crystal  space group  system  theory  result  expt.
ordered Mg$_{0.5}$Zn$_{0.5}$O  P3m1, No. 156  -  PBEsol  lowest zone-center optical phonon frequency (negative if imaginary) 83.95 cm^-1; mean electronic dielectric constant ε$_∞$ 3.820; n$_{avg}$ (long-wavelength limit, mean over directions) 1.954  -
sodium indium sulfide (NaIn$_5$S$_8$)  F$\bar{4}$3m, No. 216  -  PET-MAD-S 1.6 (machine-learned potential)  lowest zone-center optical phonon frequency (negative if imaginary) 40.01 cm^-1  -
indium copper oxide (In$_3$Cu$_5$O$_4$)  Cm, No. 8  -  MACE-MPA-0 (machine-learned potential)  lowest zone-center optical phonon frequency (negative if imaginary) -82.39 cm^-1  -
epsilon-Fe  -  ε$_{biax}$ = +2.25% in the (10$\bar{1}$0) plane, all other strains zero  EAM (force field)  lowest zone-center optical phonon frequency (negative if imaginary) 72.28 cm^-1  -
Ge$_2$CO$_2$  -  two-dimensional structure  PET-MAD-S 1.6 (machine-learned potential)  lowest zone-center optical phonon frequency (negative if imaginary) 173.0 cm^-1  -
In$_2$CN  P4/mmm, No. 123  -  PET-MAD-S 1.6 (machine-learned potential)  lowest zone-center optical phonon frequency (negative if imaginary) 123.3 cm^-1  -
wurtzite InN  P63mc  +3% biaxial strain in the (0001) plane, other dimensions held  PBE+D3  lowest zone-center optical phonon frequency (negative if imaginary) 80.73 cm^-1  -
ordered Sn$_{0.75}$Si$_{0.25}$O$_2$  R$\bar{3}$, No. 148  -  PBE  lowest zone-center optical phonon frequency (negative if imaginary) 96.74 cm^-1  -
anatase TiO$_2$  I4$_1$/amd, No. 141  -3% (110) biaxial strain  Buckingham (force field)  lowest zone-center optical phonon frequency (negative if imaginary) 204.8 cm^-1  -
scandium aluminum oxide (ScAlO$_3$)  R32, No. 155  -  MACE-MPA-0 (machine-learned potential)  lowest zone-center optical phonon frequency (negative if imaginary) 199.5 cm^-1  -
ordered Mg$_2$ZrSn$_{0.5}$Si$_{0.5}$N$_4$  P1, No. 1  -  SevenNet-0+D3(BJ) (machine-learned potential)  lowest zone-center optical phonon frequency (negative if imaginary) 119.1 cm^-1  -
LiCaMg2  P4/mmm  +3.6% biaxial strain in the (001) plane, other dimensions held  PBE  lowest zone-center optical phonon frequency (negative if imaginary) 133.4 cm^-1  -
hafnium niobium nitride (HfNbN$_2$)  P$\bar{6}$m2, No. 187  uniaxially strained by +1% along [11$\bar{2}$0]  SevenNet-0 (machine-learned potential)  lowest zone-center optical phonon frequency (negative if imaginary) 111.9 cm^-1  -
AlB$_3$N$_3$P  Imm2, No. 44  -  rev-vdW-DF2  lowest zone-center optical phonon frequency (negative if imaginary) -147.2 cm^-1  -
Pb$_2$HgSeTe$_2$  P$\bar{3}$m1, No. 164  -  PBE  lowest zone-center optical phonon frequency (negative if imaginary) 21.04 cm^-1  -
ordered CoGa$_{0.5}$Al$_{0.5}$  P4/mmm, No. 123  -0.8% (100) biaxial strain  PET-MAD-S 1.6 (machine-learned potential)  lowest zone-center optical phonon frequency (negative if imaginary) 200.8 cm^-1  -
lithium indium oxide (LiInO$_2$)  R$\bar{3}$m, No. 166  -  PBE  lowest zone-center optical phonon frequency (negative if imaginary) 59.69 cm^-1  -
NaCl-type InTe  -  +1% (001) biaxial strain  LDA  lowest zone-center optical phonon frequency (negative if imaginary) 81.38 cm^-1  -
zinc-blende GaN  F-43m  +2% biaxial strain in the (001) plane  PBEsol  lowest zone-center optical phonon frequency (negative if imaginary) 514.4 cm^-1; mean electronic dielectric constant ε$_∞$ 6.143  unstrained GaN (zinc blende, F-43m): electronic permittivity 5.35 (single crystal, 300 K)
tungsten molybdenum silicide (W$_2$MoSi$_6$)  C2/m, No. 12  -  PET-MAD-S 1.6 (machine-learned potential)  lowest zone-center optical phonon frequency (negative if imaginary) 128.4 cm^-1  -
ordered CuS$_{0.8}$Te$_{0.2}$  Cm, No. 8  -  PET-MAD-S 1.6 (machine-learned potential)  lowest zone-center optical phonon frequency (negative if imaginary) 35.35 cm^-1  -
hafnium tungsten oxide (HfWO$_5$)  I4mm, No. 107  -  PET-MAD-S 1.6 (machine-learned potential)  lowest zone-center optical phonon frequency (negative if imaginary) -171.0 cm^-1  -
ordered Hf$_{0.5}$Zr$_{0.5}$WS$_4$  C2/m, No. 12  -  PET-OMAD-S (machine-learned potential)  lowest zone-center optical phonon frequency (negative if imaginary) -140.0 cm^-1  -
TaCu$_2$Al intermetallic  P4mm, No. 99  -  PBEsol  lowest zone-center optical phonon frequency (negative if imaginary) 123.7 cm^-1  -